Computed values

Calculations on the H–F complex (H$_{i}$–F$_{O}$) in HfZrO$_{4}$ (No. 7) (O site, 1 Hf + 2 Zr neighbours at a mean 2.11 Å, net moment 1 μB at charge -1 and 0 μB at charge -2) with HISS (remark: one charge is never the lowest (negative U); one vibration describes it poorly; such barriers missed their lab check, and real ones can be far lower) yield a classical activation energy for electron capture at charge -1, from the CC diagram of 0.57 eV.
Calculations on the Hf–C complex (Hf$_{Si}$–C$_{Si}$) in β-Si$_{3}$N$_{4}$ (net magnetization 1 μB (q = -1), 0 μB (q = -2)) with HISS (remark: it has rearranged away from the named sites; the carrier changes its orbital on the way; one vibration describes it poorly; from an extrapolated curve; such barriers missed their lab check, and real ones can be far lower) yield a classical barrier to hole trapping by the defect in charge state -2, from configuration-coordinate curves of 0.31 eV.
Calculations on the Zn–N complex (Zn$_{Si}$–N$_{Si}$) in diamond cubic Si (net magnetization 1 μB (q = 0), 0 μB (q = -1)) with HISS (remark: from an extrapolated curve; such barriers missed their lab check, and real ones can be far lower) yield a classical activation energy for electron capture at charge 0, from the CC diagram of 0.76 eV and a classical barrier to hole trapping by the defect in charge state -1, from configuration-coordinate curves of 0.09 eV.